Simulation summary

compound; case; functional; remark; formation energy with the electron reservoir at the electrode Fermi level and N2 molecules as the atomic reservoir [eV]
interstitial N in a TiN(111)/m-HfO2(001)/TiN(111) stack; 1.4 Å from the electrode's outer plane at interface 1, 6.3×10¹³ per cm²; LAK; "one site in one model; not checked against measurements"; -2.97